DFT (LDA) predicts that CsYSnCl6 (P312) (remark: doubtful: it includes the strain energy of another functional's geometry) has a formation energy of -1.98 eV/atom.
MACE-MPA-0 (machine-learned potential) predicts that neutral O in an interstitial position (O_i) in ScTeS (#63) (36-atom host supercell, chemical potentials taken from the elemental phases) has a formation energy of -2.39 eV.
hybrid DFT (HSE06) gives Ta4GaTe2Se2S4 (#44) (remark: doubtful: the cell and its end members may not have kept one structure) an energy of mixing from Ta4GaTe4S4 and Ta4GaSe4S4 in the F-43m structure of -0.700 meV/atom.
DFT (r2SCAN) gives the (11-20) facet of CoAu2AgIn (#156) (thickness t = 4.3 Å) a density of states within about 0.2 eV of the Fermi level of 0.391 states/eV per atom, a spin polarisation near the Fermi level of -27.52 % and a largest spin moment on one atom of 1.950 μB.
MACE-MPA-0 (machine-learned potential) gives Tl2InTiCl6 (R-3) an elastic constant C44 of 6.45 GPa, a Poisson's ratio (Hill average) of 0.373, a longitudinal speed of sound in a polycrystal of 2.351 km/s, a transverse speed of sound in a polycrystal of 1.059 km/s and an elastic Debye temperature of 112.8 K.
DFT-PBEsol predicts that AlCu (P21/m) has a density of states within about 0.2 eV of the Fermi level of 0.259 states/eV per atom and a mean Fermi velocity of 10.10 10⁵ m/s.
DFT (r2SCAN) gives a Re atom occupying a Sn lattice site in RhSn$_2$ (I4/mcm) (1 of 16 replaced) a lattice constant a of 6.398 Å, a lattice constant c of 5.683 Å, a mean distance from the doped site to its 15 nearest neighbours of 3.175 Å and a change in volume per atom of -1.631 %.
hybrid DFT (HSE06) gives the (11-20) facet of B5P2AsSb2 (#160) (thickness t = 6.9 Å) (remark: doubtful: it includes the strain energy of another functional's geometry) a surface energy of 1.30 J/m2.
HISS gives the (010) facet of silver gallium ditelluride (AgGaTe2) (#14) (thickness t = 12.2 Å) a calculated band gap of 2.21 eV. When bulk AgGaTe2 (chalcopyrite, I-42d) is measured, the band gap is 1.32 eV (direct).
SevenNet-l3i5 (machine-learned potential) gives NbAl2W12 (#87) a bulk modulus of 274 GPa.
hybrid DFT (HSE06) predicts that a thin film exposing the (100) face of Sc3SiN (ca. 9 Å thick, in the ordered crystal's own setting, outermost Sc sites occupied by Lu) has a work function of 2.76 eV.
LAK predicts that Pb8Se3Te2S3 (P2/m) has an onset of strong absorption (10 per μm) of 1.882 eV, a reflectance at 589 nm of 47.19 %, a refractive index at 589 nm of 5.218, an extinction coefficient at 589 nm of 0.924, a refractive index at 193 nm of 0.824 and an extinction coefficient at 193 nm of 1.389.